## (001)-oriented Ta3Mo8 surface (C2/m, #12), slab thickness = 11.9 Å
r2SCAN+rVV10 results
N(E) within ~0.2 eV of E_F: 0.725 states/eV per atom

## (110)-oriented MnAu2Zn surface (Fm-3m, #225), slab thickness = 6.6 Å
r2SCAN+rVV10 results
N(E) within ~0.2 eV of E_F: 0.359 states/eV per atom
spin polarization near the Fermi level: -16.61 %
highest spin magnetic moment among all atomic sites: 4.443 μB

## (100)-oriented BaPtGa3 surface (I4mm, #107), slab thickness = 13.4 Å
optB88-vdW results
N(E) within ~0.2 eV of E_F: 0.601 states/eV per atom

## (110)-oriented SrCaPtAu surface (F-43m, #216), slab thickness = 10.2 Å
r2SCAN+rVV10 results
remark: doubtful
N(E) within ~0.2 eV of E_F: 0.461 states/eV per atom

## (10-10)-oriented PdNi5 surface (P-62m, #189), slab thickness = 7.5 Å
HSE06 results
N(E) within ~0.2 eV of E_F: 0.214 states/eV per atom
spin polarization near the Fermi level: -19.78 %
highest spin magnetic moment among all atomic sites: 1.055 μB

## (11-20)-oriented Hf2GaN surface (R-3m, #166), slab thickness = 9.5 Å
HSE06 results
N(E) within ~0.2 eV of E_F: 0.314 states/eV per atom

## ZnInGeAs3 (Cm)
PBEsol results
N(E) within ~0.2 eV of E_F: 0.040 states/eV per atom
G_H: 33.12 GPa
E_Hill: 84.55 GPa
ν (Hill average): 0.276
longitudinal wave velocity of the polycrystalline aggregate: 4.431 km/s
transverse acoustic velocity v_T in polycrystalline form: 2.464 km/s

## CrFe3Ir4 (I4/mmm, #139)
LDA results
remark: doubtful
N(E) within ~0.2 eV of E_F: 1.162 states/eV per atom
spin polarization near the Fermi level: -14.41 %
highest spin magnetic moment among all atomic sites: 1.952 μB

## LaRhNiSnAs (P4/nmm), (100) surface, 6.4 Å film
PBEsol results
N(E) within ~0.2 eV of E_F: 0.903 states/eV per atom

## MnRh5In4 (P4/mmm), (110) surface, 4.5 Å film
r2SCAN results
N(E) within ~0.2 eV of E_F: 0.673 states/eV per atom
spin polarization near the Fermi level: 0.32 %
highest spin magnetic moment among all atomic sites: 4.142 μB

## (001)-oriented ScRu4Sn6 surface (I-42m, #121), slab thickness = 14.6 Å
LDA results
N(E) within ~0.2 eV of E_F: 0.517 states/eV per atom

## Hf4InC2As (P-6m2), (11-20) surface, 5.0 Å film
HSE06 results
N(E) within ~0.2 eV of E_F: 0.326 states/eV per atom

## (110)-oriented MnAgZn surface (P4/nmm, #129), slab thickness = 3.9 Å
r2SCAN results
N(E) within ~0.2 eV of E_F: 0.829 states/eV per atom

## (11-20)-oriented CaZn surface (R-3m, #166), slab thickness = 4.3 Å
PBEsol results
N(E) within ~0.2 eV of E_F: 1.125 states/eV per atom

## (110)-oriented TiTa2Ru4Al surface (P4/mmm, #123), slab thickness = 10.9 Å
r2SCAN results
N(E) within ~0.2 eV of E_F: 0.446 states/eV per atom

## (110)-oriented Zr2InAl surface (Pmmm, #47), slab thickness = 10.0 Å
SG4 results
N(E) within ~0.2 eV of E_F: 0.950 states/eV per atom

## (100)-oriented LaNiGe surface (P4/nmm, #129), slab thickness = 6.3 Å
r2SCAN results
N(E) within ~0.2 eV of E_F: 1.002 states/eV per atom

## Mo3CrC4 (Imm2), (100) surface, 4.3 Å film
PBEsol results
N(E) within ~0.2 eV of E_F: 0.732 states/eV per atom

## (110)-oriented Mg3RhCu2 surface (P4/mmm, #123), slab thickness = 8.9 Å
HISS results
remark: doubtful
N(E) within ~0.2 eV of E_F: 0.501 states/eV per atom

## LaHf2Ir2 (I4/mmm), (100) surface, 8.9 Å film
vdW-DF results
N(E) within ~0.2 eV of E_F: 1.201 states/eV per atom

## W2C (P-31m), (11-20) surface, 7.8 Å film
HSE06 results
N(E) within ~0.2 eV of E_F: 0.460 states/eV per atom

## Sc4Cu2ZnAl (R-3m), (11-20) surface, 11.6 Å film
r2SCAN results
N(E) within ~0.2 eV of E_F: 0.802 states/eV per atom

## (10-10)-oriented Y3MnAl3Ge2 surface (P-62m, #189), slab thickness = 17.9 Å
HSE06 results
remark: not the ground state
N(E) within ~0.2 eV of E_F: 0.378 states/eV per atom
spin polarization near the Fermi level: -5.60 %
highest spin magnetic moment among all atomic sites: 3.749 μB

## PdCuZnAl (P4mm), (110) surface, 10.7 Å film
HISS results
N(E) within ~0.2 eV of E_F: 0.266 states/eV per atom